Q: What does r2SCAN give for the (110) surface plane of Heusler GaTiNi2 in Fm-3m (GaTiNi2 termination above GaTiNi2)?
A: The outer atoms move out from slab middle (Ni) is -0.13 Å, the outer atoms move out from slab middle (Ti) is 0.04 Å and the outer atoms move out from slab middle (Ga) is 0.03 Å.

Q: What does r²SCAN with HSE06 band edges give for interstitial Ca in CaSc2O4 in Fd-3m (remark: further charges may be stable)?
A: The unpaired electrons (charge +2) is 0.00 and the unpaired electrons (charge +1) is 1.